DFT results

When the gas-phase reaction [Cd(OEt)2]2 → 2 Cd(OEt)2 is calculated with a collision-limit estimate on r²SCAN-D4//PBE0-D3(BJ) (remark: not checked against measurements), the common logarithm of an upper bound on the high-pressure-limit rate constant in s⁻¹ at 200 °C is 2.2, the common logarithm of an upper bound on the high-pressure-limit rate constant in s⁻¹ at 300 °C is 5.1 and the common logarithm of an upper bound on the high-pressure-limit rate constant in s⁻¹ at 400 °C is 7.2.
When a rearranged form of amorphous Ta2O5 with OH, after adsorbing 4.7 HF per nm² (1.27 nm² cell) is calculated with r²SCAN+rVV10 (remark: a rebuilt layer, which a real surface needn't reach; from a provisional projection; one patch of a glass that a learned potential made), the arithmetic mean of the H-O ICOHP over added H atoms bonded to 1 O is -9.23 eV and the ICOBI_avg (H–O) for added H with 1 H–O bonds is 0.75.
We ran harmonic transition-state theory on optB88-vdW//rev-vdW-DF2 on the reaction MoBr2* + H* → MoBr* + HBr* on the Mo(321) surface (remark: the same calculation in rev-vdW-DF2 missed its lab check on barriers; the path may rise further; only an estimate, as no saddle converged) and found that its log10 k_fwd (s⁻¹ per site, unit coverages) at 200 °C is -18.2, its log10 k_fwd (s⁻¹ per site, unit coverages) at 300 °C is -12.3, its log10 k_fwd (s⁻¹ per site, unit coverages) at 400 °C is -8.1 and its log₁₀(k_−1/s⁻¹), reverse step, per site with θ = 1 for each reacting adsorbate, T = 300 °C is 8.9.
When the reaction Ir(acac)3(g) + AlI3(g) + 21/2 H2(g) → IrAl(s) + 15/2 C2H4(g) + 3/2 I2(g) + 6 H2O(g) (acac: acetylacetonate) is calculated with r²SCAN+rVV10//rev-vdW-DF2 (remark: this method missed its lab check, putting depositions too far uphill), the E_elec(products) − E_elec(reactants) is 1.24 eV, the ΔrG at 200 °C, pi = 1 bar for every gas is -0.81 eV, the ΔrG at 300 °C, pi = 1 bar for every gas is -1.48 eV and the ΔrG at 400 °C, pi = 1 bar for every gas is -2.11 eV.
We ran ωB97M-V without VV10//ωB97X-D3(BJ) on gaseous MoCl2I (name: dichloroiodomolybdenum) (remark: not checked against measurements) and found that its orientationally averaged static electronic polarizability is 15.8 Å3.
We ran r²SCAN+rVV10 on one H2O molecule on free-standing monolayer h-BN with a triangular nine-atom hole (six B and three N) whose 9 rim atoms each carry one H (at the transition state for passing through) (remark: the top lies outside the opening, and another way may avoid it) and found that its imaginary frequency along the reaction coordinate with the sheet fixed is 149 1/cm.
We ran HSE06-D3(BJ)//r²SCAN+rVV10 on the reaction SiH3Cl(g) → SiH2Cl* + H* (dissociative adsorption) at two neighbouring rebonded atoms at a step's foot (bare Si and bare Si) on clean Si(001)-2×1 with rebonded SB steps (4.73 nm² cell) (remark: not checked against measurements; the steps were kept buckled, though a level form with spins is lower in some methods) and found that its pre-reaction adsorption energy, negative when bound is -0.61 eV.
When the reaction Si-OH + HF → Si-F + H2O of one molecule with one Si-OH bond in amorphous SiO2 (OH/Si = 1/6, modeled as Si36O75H6) (attack at Si with 4 O nearest neighbors, breaking a typical 1.61 Å bond to O, which has 1 H and 1 Si as neighbors and a bond angle of 124°) is calculated with rev-vdW-DF2 on r²SCAN+rVV10 geometries (remark: barely checked against measurements; the glass is a bond-switching model; probably about 0.2 eV too low, to judge by coupled cluster on molecules; the highest of 2 saddles), the ETS (vs. free gas + empty glass) is 0.57 eV and the activation barrier ΔE‡ referenced to the molecule's most stable precursor state at the bond is 1.12 eV.
When dissociation of adsorbed SiBr2Cl into SiBr2* and Cl* on Si-terminated t-MoSi2(112) (tetragonal) is calculated with harmonic transition-state theory on optB88-vdW//rev-vdW-DF2 (remark: the same calculation in rev-vdW-DF2 missed its lab check on barriers; the saddle has no imaginary mode on a rigid slab), the log10 kf(200 °C) in s⁻¹ is 9.2, the log10 kf(300 °C) in s⁻¹ is 9.7, the log10 kf(400 °C) in s⁻¹ is 10.2 and the log₁₀(k_−1/s⁻¹), reverse step, per site with θ = 1 for each reacting adsorbate, T = 300 °C is 6.8.
When an In atom (bonded to 5 O; 3.92 Å from the defect) at an O vacancy holding two H (charge 0; as two H on metals; the missing O was bonded to 3 In and 1 Ga; nearest metals In at 2.2 Å, In at 2.2 Å, In at 2.2 Å, Ga at 2.3 Å and In at 3.1 Å) in amorphous In-Ga-Zn-O (In:Ga:Zn = 4:1:1) is calculated with DFT-r2SCAN (remark: such values missed their lab check, which had only other elements; a learned potential made the glass), the ¹¹⁵In NMR quadrupolar coupling parameter C_Q is -75 MHz and the quadrupolar asymmetry is 0.36.
When a dangling bond of Ge3≡Ge• type near the Ge(001)/SiO2 interface (0.7 Å into the Ge from interface 1, total charge 0, reaction: Ge• + HF → Ge-F + H) is calculated with DFT-r2SCAN (remark: one path at one site in one model; the released atom ends up bonded, not free; an end point may not be fully relaxed; not checked against measurements), the IS energy referenced to the separated reactants, neutral dangling bond and gas-phase HF is -0.26 eV, the apparent activation energy relative to the separated neutral dangling bond and gas-phase HF is 1.50 eV, the FS energy referenced to the separated reactants, neutral dangling bond and gas-phase HF is 0.31 eV and the reaction energy referenced to isolated reactants, with the products fully separated is 1.31 eV.
When O on As's site in zinc-blende GaAs in F-43m (charge 0, spin 1/2, about C3v symmetry, nucleus: As with 4 Ga at 2.45 to 2.48 Å, 8.33 Å from the atom with the most spin, mean of 6 alike) is calculated with DFT-HSE06 (remark: this charge is never the stable one), the ⁷⁵As NQCC is 12.2 MHz, the η_EFG is 0.23 and the Voronoi spin population of the atom is 0.002 electrons.
We ran DFT-r2SCAN on an O atom (bonded to 2 Ga and 1 Zn; 2.87 Å from the defect) at an O vacancy (charge 0; the missing O was bonded to 3 In and 1 Ga; nearest metals Ga at 1.4 Å, In at 1.9 Å, In at 2.2 Å, In at 2.6 Å and Ga at 3.4 Å) in amorphous form of InGaZnO4 (remark: such values missed their lab check; a learned potential made the glass) and found that its C_Q(¹⁷O) is 5.71 MHz and its quadrupolar asymmetry is 0.27.
We ran HSE06 ΔSCF on r²SCAN geometries on P on O's site in monoclinic HfO2 in P21/c (charge +1, on the O site with 3 Hf at 2.04 to 2.14 Å, atom: P with 1 O at 1.78 Å and 3 Hf at 2.48 to 2.56 Å, part of the defect) (remark: such values missed their lab check, which had only other elements) and found that its P 2p core-level binding energy shift relative to substitutional P on the Hf site in charge state +1 is -5.73 eV.
We ran PBEsol ΔSCF on HSE06 geometries on a Si atom (bonded to 1 H at 1.65 Å, 3 Si at 2.33 to 2.34 Å and 1 Ge at 2.56 Å; bonded to the added H; 8.5 Å into the Si0.75Ge0.25 from the interface) at interstitial H (charge -1; 8.5 Å into the Si0.75Ge0.25 from the interface) in a stack of SiO2 on Si0.75Ge0.25(110) biaxially strained to the Si lattice constant (remark: atoms' shifts narrowly missed their lab check; one small model of the interface; the frozen core made Si's shifts 12% too large in test molecules) and found that its change in the same atom's Si 2p binding energy on introducing the defect is -0.42 eV, its initial-state contribution to the Si 2p core-level shift relative to the same atom without the defect is -0.45 eV and its ΔEB^final(Si 2p), screening term only, vs. the same atom without the defect is 0.03 eV.
When the reaction RuO4 → RuO3* + O* at a full inhibitor layer of diethyl sulfide (bound by Et2S → C4H9S* + ½ H2; 2.7 per nm²), less one molecule per cell, on pristine Cu(111) (1.48 nm² supercell) is calculated with optB88-vdW//r²SCAN+rVV10 (remark: not checked against measurements), the transition-state energy referenced to the reactants at infinite separation is -2.29 eV, the energy barrier with respect to the adsorbed state is 0.83 eV, the transition-state destabilization by the inhibitor (positive if raised), inhibited minus uninhibited surface at their respective best sites is -0.39 eV and the final-state energy with products adsorbed, relative to reactants at infinite separation is -2.57 eV.
We ran PBE0-D3(BJ) on the gas-phase reaction SbH2(NEt2) → SbH + HNEt2 and found that its imaginary frequency of the transition state (absolute value) is 1441 1/cm, its RTS(Sb-H) for bond breaking is 1.800 Å, its RTS(Sb-N) for bond breaking is 2.199 Å and its transition-state N-H bond length (bond being formed) is 1.507 Å.
When a parallel bilayer of Bi2Se3 on InSe midway between AbbA BcAbC and AbbA CaBcA stacking (sites lettered from the bottom, anions in capitals, strained to a common lattice) is calculated with r²SCAN+rVV10 (remark: not checked against measurements), the energy relative to AbbA BcAbC stacking is 20.26 meV per unit cell, the interlayer gap Δz between the interfacial atomic planes is 3.154 Å and the electrostatic potential step Δφ across the slab (vacuum above minus below) is -10.0 mV.
When the reaction SnHCl(g) → SnCl(g) + H(g) is calculated with B2GP-PLYP-D3(BJ)//ωB97X-D3(BJ) (remark: not checked against measurements), the D_0 is 2.42 eV.
We ran DFT-PBEsol on Ga-doped layered hexagonal Al0.75Sc0.25N (8.33% of cation sites, layers held flat) (+1% biaxial strain relative to the wurtzite phase's (0001) plane, one Al32Sc12Ga4N48 SQS cell) (remark: not checked against measurements) and found that its ΔE relative to the wurtzite film is 203.0 meV per formula unit.
When an unsupported c-ZrO2(111) film (P-43m, 5 cation layers) (in-plane lattice relaxed, with areas as cut, bare, held to its symmetry) is calculated with r²SCAN+rVV10 (remark: not checked against measurements; keeps its phase only while its symmetry is held), the cation interlayer distance d_1,2, counted from the higher-vacuum-level face is 2.992 Å, the cation interlayer distance d_2,3, counted from the higher-vacuum-level face is 3.051 Å, the cation interlayer distance d_3,4, counted from the higher-vacuum-level face is 3.049 Å and the cation interlayer distance d_4,5, counted from the higher-vacuum-level face is 2.999 Å.
We ran ωB97M-V/SMD//B3LYP-D4 with no outer waters on [In(C4H13N3)(H2O)3]³⁺(aq) (distorted octahedral, singlet, ligand bound by 3 amine N; ligand, in any protonation state: diethylenetriamine) and found that its lowest Wiberg bond order from In to the ligand's amine N is 0.36, its highest Wiberg bond order from In to the ligand's amine N is 0.39, its lowest In–O(H2O) WBI is 0.29 and its largest In–water Wiberg bond order is 0.32.
When Gd in place of Hf at the 180° domain wall on (110) in polar orthorhombic (Pca21) Hf0.5Zr0.5O2 (with the tetragonal pattern reversed and the polar layers in register, cations ordered in planes that alternate along c, charge -1, defect at (0.5, 0.5, 0) of the non-polar parent's cell, one defect per 74 Å² of wall, wall moving with oxygen crossing the cation plane) is calculated with r²SCAN on r²SCAN+rVV10 geometries (remark: not checked against measurements; depends on the cell's width; uncorrected for its images' field, which can attract the wall), the Ea for the wall step through the defect, easier direction is 0.192 eV, the energy barrier for the domain wall to step through the defect in the harder direction is 0.422 eV, the largest overall uphill energy for the domain wall to get past the defect, easier of the two directions is 0.418 eV and the Ea for domain-wall motion past the defect (overall, hard direction) is 0.452 eV.
When an oxygen vacancy in OZn (q = +2) is calculated with DFT-r2SCAN, the q_Bader(Zn) averaged over 3 atoms 2.4 Å from the defect center is 1.20 e, the QTAIM charge of a single Zn atom 2.5 Å away from the defect centre is 1.22 e, the q_Bader(O) averaged over 8 atoms 3.2 Å from the defect center is -1.26 e, the QTAIM charge of a single Zn atom 3.2 Å away from the defect centre is 1.29 e and the q_Bader(O) averaged over 3 atoms 3.3 Å from the defect center is -1.25 e.